Task: estimate the rVV10 result for a neutral Sn interstitial in Pb3SnS4 in Pm (32-atom cell, from the pure elements) (remark: doubtful).
Answer: formation energy 2.39 eV

Q: What does r2SCAN+D3(BJ) give for a neutral arsenic vacancy defect (VAs) (site 6 of 7) in ordered Ga₀.₃₇₅Al₀.₆₂₅As₀.₈₇₅Sb₀.₁₂₅ in Cm (32-atom cell, from the pure elements) (remark: doubtful: it includes the strain energy of another functional's geometry)?
A: The formation energy is 4.33 eV.

Q: What does PET-OMat-S (machine-learned potential) give for a neutral native tellurium interstitial (Teᵢ) in Pb₆S₂SeTe₃ in C2 (36-atom cell, from the pure elements)?
A: The formation energy is 1.74 eV.

Q: What does hybrid DFT (HSE06) give for a neutral nitrogen vacancy defect (VN) in Mn₂RuZnN in P4/mmm (40-atom cell, from the pure elements) (remark: doubtful: it includes the strain energy of another functional's geometry)?
A: The formation energy is 0.14 eV.

Task: estimate the optB86b-vdW result for a neutral scandium-on-ruthenium antisite defect (ScRu) in K₂ScRuO₆ in Fm-3m (40-atom cell, from the pure elements) (remark: doubtful: it includes the strain energy of another functional's geometry).
Answer: formation energy -0.85 eV

Task: estimate the r2SCAN+D3(BJ) result for a neutral tellurium vacancy defect (VTe) (next to 2 Ga) in BiSb₂GaTe₆ in P1 (30-atom cell, from the pure elements).
Answer: formation energy 1.15 eV

Q: What does DFT (r2SCAN) give for a neutral Sc-on-Bi antisite in Sc5Si2Bi in Fmmm (32-atom cell, from the pure elements)?
A: The formation energy is 3.37 eV.

Task: estimate the r2SCAN+rVV10 result for a neutral iridium-on-niobium antisite defect (IrNb) (12-fold site) in Nb₄Ru₅Ir in P-1 (30-atom cell, from the pure elements) (remark: doubtful: it includes the strain energy of another functional's geometry).
Answer: formation energy 0.86 eV

Task: estimate the PET-OMat-S (machine-learned potential) result for a neutral native palladium interstitial (Pdᵢ) in LaPdGa in P-6m2 (36-atom cell, from the pure elements).
Answer: formation energy 0.15 eV

Q: What does r2SCAN+D3(BJ) give for a neutral selenium vacancy defect (VSe) (next to 3 Mo) in Mo₃ReS₄Se₄ in Pmm2 (24-atom cell, from the pure elements)?
A: The formation energy is 3.07 eV.

Q: What does DFT (LDA) give for a neutral As vacancy (site 1 of 4) in Ga3Al2PAs4 in P1 (30-atom cell, from the pure elements) (remark: doubtful: it includes the strain energy of another functional's geometry)?
A: The formation energy is 3.95 eV.

Task: estimate the PET-OMat-S (machine-learned potential) result for a neutral zinc-on-tellurium antisite defect (ZnTe) in Cu₂ZnGeS₃Te in Cm (32-atom cell, from the pure elements).
Answer: formation energy 1.37 eV

Q: What does DFT-PBEsol give for a neutral gallium vacancy defect (Va_Ga) in VPtGa in I4mm (27-atom cell, from the pure elements)?
A: The formation energy is 1.48 eV.

Q: What does PET-MAD-S 1.6 (machine-learned potential) give for a neutral calcium vacancy defect (VCa) in Ca₃Sn in P6₃/m (24-atom cell, Ca-rich)?
A: The formation energy is 0.57 eV.

Q: What does rVV10 give for a neutral sulfur vacancy defect (VS) (next to 2 Hf and 1 Zr) in Hf₂Zr₂SnS₁₀ in P-1 (30-atom cell, from the pure elements) (remark: doubtful)?
A: The formation energy is 2.93 eV.

Task: estimate the optB88-vdW result for a neutral gallium vacancy defect (VGa) (site 1 of 2) in ordered In₀.₂₅Ga₀.₅Al₀.₂₅As in I-4 (32-atom cell, from the pure elements) (remark: doubtful: it includes the strain energy of another functional's geometry).
Answer: formation energy 3.02 eV

Task: estimate the MACE-MPA-0 (machine-learned potential) result for a neutral titanium vacancy defect (VTi) (14-fold site) in Ti₃IrO in I4/mcm (30-atom cell, from the pure elements).
Answer: formation energy 2.06 eV

Q: What does SOGGA11 give for a neutral Ta-on-Al antisite (next to 8 Ru) in Ta2Ru3IrAl2 in P4mm (32-atom cell, from the pure elements) (remark: doubtful: it includes the strain energy of another functional's geometry)?
A: The formation energy is 1.38 eV.

Task: estimate the DFT-PBEsol result for a neutral W-on-Hf antisite in HfWC in P31m (27-atom cell, from the pure elements).
Answer: formation energy 0.74 eV

Q: What does DFT-PBEsol give for a neutral magnesium vacancy defect (VMg) in BaMg₂Bi₂ in I4/mmm (45-atom cell, from the pure elements) (remark: doubtful)?
A: The formation energy is 1.15 eV.

Q: What does PET-MAD-S 1.6 (machine-learned potential) give for a neutral nitrogen vacancy defect (VN) in niobium(III) nitride in P-62m (36-atom cell, N-rich)?
A: The formation energy is 2.85 eV.

Q: What does rVV10 give for a neutral silicon-on-germanium antisite defect (SiGe) (4-fold site) in ordered SnGe₁.₅Si₀.₅N₄ in Imm2 (28-atom cell, from the pure elements) (remark: doubtful: it includes the strain energy of another functional's geometry)?
A: The formation energy is -2.12 eV.

Task: estimate the DFT (r2SCAN) result for a neutral I-on-Br antisite in a sheet of Bi2O2BrI (24-atom cell, from the pure elements).
Answer: formation energy 0.48 eV

Task: estimate the SevenNet-0+D3(BJ) (machine-learned potential) result for a neutral indium vacancy defect (VIn) (site 1 of 4) in In₄Al₃Sb₇ in Cm (42-atom cell, from the pure elements).
Answer: formation energy 0.96 eV